Simulation summary

With DFT (LDA), we obtain for layered hexagonal (held flat) GaN with O on 6.25% of the anion sites and compensating vacancies on 2.08% of the cation sites (stress-free, Ga47N45O3 cell) (remark: the same calculation in HSE06 missed its lab check) a theoretical electronic band gap (counting any defect levels) of 1.74 eV.

Calculations on ZrO2 (polar orthorhombic, Pca2_1) co-doped with Al on 3.12% and Sc on 3.12% of cation sites, with charge-compensating vacancies on 1.56% of the O sublattice (zero stress, one Zr30AlScO63 special quasirandom structure (SQS)) with DFT-HSE06 (remark: not checked against measurements) yield a theoretical electronic band gap (counting any defect levels) of 5.14 eV.